With PBE0-D3(BJ)//ωB97X-D3(BJ), we obtain for gaseous ReO2F (name: fluorodioxorhenium) (remark: not checked against measurements) a vertical IE of 10.28 eV, an adiabatic ionization energy (AIE) of 10.10 eV, an EA_vert of 1.90 eV, an adiabatic EA of 2.19 eV and a VDE of the anion of 2.55 eV.
With r2SCAN-D4//ωB97X-D3(BJ), we obtain for gaseous WO2(OMe) (name: methoxodioxotungsten) (remark: not checked against measurements) a vertical IE of 9.30 eV, an adiabatic ionization energy (AIE) of 8.64 eV, an EA_vert of 1.65 eV, an adiabatic EA of 1.84 eV and a VDE of the anion of 1.99 eV.
With r2SCAN-D4//ωB97X-D3(BJ), we obtain for gaseous Ti(NEtMe)3 (name: tris(ethylmethylamido)titanium) (remark: not checked against measurements) a vertical IE of 5.56 eV, an IP_ad (cation rearranges during geometry optimization) of 5.02 eV, an adiabatic EA of 0.16 eV and a VDE of the anion of 0.50 eV.
Calculations on gaseous Te(tBu)F (name: (tert-butyl)fluorotellurium) with CCSD(T)//ωB97X-D3(BJ) (remark: not checked against measurements) yield a vertical IE of 8.21 eV, an adiabatic ionization energy (AIE) of 8.13 eV, an EA_vert of 0.23 eV, an adiabatic EA of 0.96 eV and a VDE of the anion of 1.86 eV.